DFT results

At the GGA-PBE level, A15 V3Ga shows a max. atomic spin moment ms of 0.178 Bohr magnetons.